compound	space group	case	method	remark	result
rutile SnO2	P42/mnm	Zn on Sn's site next to Zn on Sn's site, charge -3, spin 1/2, about Cs symmetry, nucleus: Sn with 6 O at 2.00 to 2.10 Å, 2.1 Å from the atom with the most spin	PBEsol on HSE06 geometries	a mean over unlike nuclei or directions; another electronic state than HSE06's; the isotropic part lacks core polarization	isotropic ¹¹⁹Sn hyperfine coupling constant A_iso 256 MHz; A_dip(¹¹⁹Sn) (A∥ = A_iso + 2A_dip) 6.45 MHz
hydroxylated m-HfO2(001) with 7.6 bridging OH/nm²	-	band of the antisymmetric Hf-O stretch of O bonded to two Hf and Mo (mixed with the skeletal bend at Mo bonded to Cl and five O; skeletal bend at Hf bonded to seven O; one mode per cell) at the reacting site after the step O-H* + MoO2Cl2 → O-MoO2Cl* + HCl, 1.1 nm² surface cell	DFT-PBEsol	the product may have lower forms	avg. bond length (stretching bonds) 2.047 Å
bromine-modified monoclinic ZrO2(-111) (formerly bare, O substituted by 2 Br, 5.3 per nm²)	-	recoil ejection of ZrBr2 from the surface, ZrBr2 launched outward along the surface normal with 12.04 eV, all its atoms at one velocity, 2 Zr-O and 2 Zr-Br surface bonds, Zr 1.93 Å below the highest atom, 1.33 nm² cell at 0 K, single run, the outgoing fragment being the kicked atoms with any ligands still hanging on, minus any that broke away	r2SCAN molecular dynamics	may be off, as the trajectory didn't conserve energy well	height of the departing fragment above its starting position at 16.96 fs 0.51 Å; height of the departing fragment above its starting position at 34.95 fs 1.00 Å; height of the departing fragment above its starting position at 55.49 fs 1.51 Å; height of the departing fragment above its starting position at 79.11 fs 2.06 Å; height of the departing fragment above its starting position at 103.11 fs 2.54 Å; height of the departing fragment above its starting position at 132.22 fs 3.03 Å
the reaction Al(CH3CH(CH2)CH3)2(Cp)* → Al(CH3CH(CH2)CH3)2* + (Cp)* on Al-terminated Ni2Al3(10-11)	-	-	harmonic transition-state theory on r2SCAN+rVV10//rev-vdW-DF2	the same calculation in rev-vdW-DF2 missed its lab check on barriers	log10 of the reverse reaction rate per site in s⁻¹ at unit coverages and 300 °C 3.8; log10 of the probability of reaction per surface impingement from the gas at 300 °C 0.0
amorphous In-Zn oxide (In:Zn = 2:1)	-	O atom (of a hydroxyl; neighbours In at 2.20 Å (which has 5 O), In at 2.32 Å (6 O), In at 2.41 Å (6 O); H at 1.027 Å; 1.03 Å from the defect) at an O vacancy holding two H (charge +2; as one H on metal and a hydroxyl; the missing O was bonded to 2 In and 2 Zn; nearest metals Zn at 2.2 Å, In at 2.2 Å, Zn at 2.3 Å, In at 2.6 Å and In at 2.9 Å)	DFT-r2SCAN	such values missed their lab check; a learned potential made the glass; includes a lasting rearrangement of the glass; the sign means little, as η is near 1	¹⁷O quadrupole coupling C_Q (eQV_zz/h) 3.18 MHz; EFG tensor asymmetry 0.74
gaseous V(NtBu)Br3	-	name: tribromo(tert-butylimido)vanadium	ωB97M-V//ωB97X-D3(BJ)	not checked against measurements; far from the other functionals; the double hybrid and the other functionals disagree	vertical detachment energy of the anion 3.68 eV
originally bare a-Al2O3 slab with 14.4 S atoms/nm² substituted on O sites	-	reaction O(surface) + 1/2 S2(g) → S(surface) + 1/2 O2(g), 1.11 nm² supercell	rev-vdW-DF2//r2SCAN+rVV10	not checked against measurements; a rebuilt layer, which a real surface needn't reach; one patch of a glass that a learned potential made; the slab may be too thin	average reaction energy from zero to this coverage 2.41 eV
BN	F-43m	Cr on B's site, charge -1, spin 2, about Cs symmetry, nucleus: B with 4 N at 1.51 to 1.59 Å, 2.58 Å from the atom with the most spin, mean of 4 alike	PBEsol on HSE06 geometries	-	a_iso(¹¹B) 3.28 MHz; ¹¹B anisotropic hyperfine constant b (A∥ = a + 2b) 1.16 MHz; ¹¹B quadrupolar coupling constant CQ -0.46 MHz; ∫(ρ↑ − ρ↓) dV over the atom's Voronoi cell 0.025 electrons
gas-phase formation of AlH(CH3)2 and SiCl(CH3)3 from Al(CH3)2Cl and SiH(CH3)3 via ligand exchange	-	-	transition-state theory with Eckart tunneling on CCSD(T)//ωB97X-D3(BJ)	not checked against measurements	log10 of the high-pressure-limit rate constant (cm³ molecule⁻¹ s⁻¹) at 100 °C -25.8; log10 of the high-pressure-limit rate constant (cm³ molecule⁻¹ s⁻¹) at 200 °C -23.6; log10 of the high-pressure-limit rate constant (cm³ molecule⁻¹ s⁻¹) at 300 °C -22.1; log10 of the high-pressure-limit rate constant (cm³ molecule⁻¹ s⁻¹) at 400 °C -21.1
reaction Ru(cymene)(tmm)* → Ru(CH2C(CH)CH2)(cymene)* + H* on Ru(0001) precovered with 7.5 NH per nm²	-	1.59 nm² cell, cymene: p-cymene, tmm: trimethylenemethane	r2SCAN+rVV10//rev-vdW-DF2	the same calculation in rev-vdW-DF2 missed its lab check on clean surfaces' barriers; the layer has a lower arrangement that the search missed; the clean surface's value is doubtful; it binds differently on the clean surface	difference in gas-referenced transition-state energy between the covered and clean surfaces (covered − clean) 1.24 eV
HfNBr3* dissociation to HfBr3* and N* on HfN(100) with mixed Hf/N termination	-	-	RPBE//rev-vdW-DF2	this method puts whole depositions too far uphill	reaction energy at infinite separation of the adsorbed species 2.80 eV
β-Ga2O3	-	defect pair of O-site C and O-site S, charge +1, spin 1/2, on the O site with 3 Ga at a mean 1.91 Å and the O site with 3 Ga at a mean 1.91 Å, about C1 symmetry, nucleus: Ga with 5 O at 1.92 to 2.03 Å, 4.29 Å from the atom with the most spin	r2SCAN on HSE06 geometries	this charge is never the stable one	CQ(⁶⁹Ga) 24.7 MHz; ∫(ρ↑ − ρ↓) dV over the atom's Voronoi cell 0.015 electrons
4H-SiC	P6_3mc, no. 186	Ir in an interstitial position, 4H polytype, charge 0, spin 1/2, about C1 symmetry, nucleus: Si with 4 C at 1.77 to 1.89 Å, 1.77 Å from the atom with the most spin	DFT-HSE06	the isotropic part lacks core polarization	²⁹Si principal hyperfine coupling constant (smallest in magnitude) -18.2 MHz; ²⁹Si hyperfine parameter A2 (principal values ordered by magnitude) -19.6 MHz; ²⁹Si principal hyperfine coupling constant of largest magnitude -27.6 MHz
Ta(110) + 4.9 Cl nm⁻² (terrace)	-	etch step *TaOCl2 + *Cl → TaOCl3(g) (the Ta is an adatom, and takes Cl from the terrace), 1.23 nm² supercell	transition-state theory on r2SCAN+rVV10	not checked against measurements; a higher saddle may lie on the way; the products lie above the transition state	log10(k [s⁻¹]) of the activated step at 25 °C 1.7; log10(k [s⁻¹]) of the activated step at 250 °C 6.6; log10(k [s⁻¹]) of the activated step at 600 °C 9.1
bare Ir(111)	-	ordered monolayer of the alcohol C4H10O (R-OH → RO* + ½ H2, R = butyl)	optB88-vdW on rev-vdW-DF2 geometries	not checked against measurements; a thicker slab probably binds a little more strongly; a small difference, which magnifies errors	differential reaction energy per molecule from 3.93 to 4.49 molecules/nm² (negative = favorable) -0.3 eV; differential reaction energy per molecule from 4.49 to 5.24 molecules/nm² (negative = favorable) -0.6 eV
the reaction Rh(hfac)(CO)2(g) + 1/2 N2H4(g) → Rh(s) + 2 CF3CHO(g) + HCN(g) + 2 CO(g)	-	hfac: hexafluoroacetylacetonate	CCSD(T) with measured sublimation enthalpies	-	ΔHr at 298 K 1.87 eV
fluorinated bixbyite In2O3(111) with 3.4 F/nm²	-	reaction In(N2H4)* + N2H4(g) → In(N2H4)2* at a top In atom (originally bonded to 3 O and 3 F), 1.78 nm² supercell	rev-vdW-DF2//r2SCAN+rVV10	not checked against measurements; a state may be metastable	reaction energy ΔE for taking up the ligand 0.44 eV
amorphous Ga-Zn oxide (Ga:Zn = 5:1)	-	O atom (bonded to 2 Ga and 1 Zn; 2.76 Å from the defect) at an O vacancy with one H 2.0 Å away (charge -1; as H on metal; the missing O was bonded to 3 Ga; the metals nearest to the vacant site are Ga at 1.2 Å, Ga at 1.5 Å, Ga at 2.9 Å, Ga at 3.3 Å and Ga at 3.5 Å)	LAK on r2SCAN geometries	such values missed their lab check; a learned potential made the glass; metals trap two of the electrons; includes a lasting rearrangement of the glass	¹⁷O quadrupole coupling C_Q (eQV_zz/h) -5.32 MHz
alpha-quartz SiO2	P3221	N on O's site next to interstitial Li, net spin 1 μB at charge -1 and 0 μB at charge -2, in a metastable form at charge -2	DD-r2SCAN + one-dimensional multiphonon theory with HSE06 coupling	one charge is never the lowest (negative U); the pair isn't bound at some charges; the repulsion is overstated; such values missed their lab check badly, and real capture can be far faster	direct non-radiative multiphonon capture cross-section for electrons at room temperature, defect initially in charge state -1 1.2e-20 cm²
AlN(10-10) with all Al on-top sites singly occupied by NH2 and all N on-top sites by H	-	band of the symmetric Si-C stretch of CH3 bonded to Si (the higher in wavenumber of 2 such; one mode per cell) at the reacting site after the step N-H* + SiMe3(NMe2) → N-SiMe3* + HNMe2, 0.9 nm² surface cell	DFT-PBEsol	not checked against measurements; the product may have lower forms; less sure, as it couples to atoms that were held; rough, from few k-points	integrated IR absorption intensity per cell, summed over both in-plane polarisations 110 km/mol
β-Si3N4(0001) slab capped with 6.0 OH/nm² and 6.0 NH/nm²	-	etch step (*N)2SiF2 + HF(g) + H2O(g) → (*N)SiF3 + *NH + H2O(g) (HF breaking the Si-N back bond, with H2O as the proton's relay; once the site has reacted with 1 HF; the site also has a dative bond to *NH2), cell area 1.50 nm²	rev-vdW-DF2//r2SCAN+rVV10	r2SCAN+rVV10 missed its lab check on barriers; a lower path may exist; the saddle may be that of another motion; the surface is metastable, as it has a lower form	intrinsic activation barrier (referenced to the adsorbed reactants) 1.43 eV; transition-state energy relative to the separated reactants -0.01 eV; reverse barrier from the adsorbed products 1.12 eV; overall barrier height (greatest energy of any state above any preceding one, desorption steps included) 1.43 eV
W(110) (clean surface)	-	surface W atom (bonded to H and 10 W, and to C of the adsorbate; level with the adsorbate-free surface's top heavy atom; one of 2 alike) beside the adsorbed product of the step GaMe3 → GaMe2* + Me*, coverage 0.88 × 10¹⁴ cm⁻²	RPBE ΔSCF on r2SCAN+rVV10 geometries	its lab check passed, but had no case like this; the product may have lower forms	BE(W 4f7/2) relative to the Fermi edge with single-line experimental calibration 31.24 eV; tungsten 4f7/2 core-electron binding energy shift (ΔCEBE) from the same level in the substrate -0.15 eV
TiSi	Pnma, no. 62	vacancy-mediated Fe diffusion, Ti-site substitution plus Ti vacancy, b < c < a cell convention	RPBE on r2SCAN geometries	not checked against measurements; activation energies built on it missed their lab check	energy barrier for migration parallel to [010] 2.98 eV; upper bound on the 3D migration barrier 3.41 eV; energy of the highest solute–vacancy exchange transition state above the lowest-energy solute–vacancy pair 2.27 eV
AuAl	P21/m	interstitial Cl, having pushed one Au off its site, cell with β = 92°	DFT-r2SCAN	may depend on the cell's size	defect relaxation volume (240-site supercell) 30.4 Å3; nearest defect atom–Al distance 2.34 Å; Bader charge of the Cl defect atom -1.05 e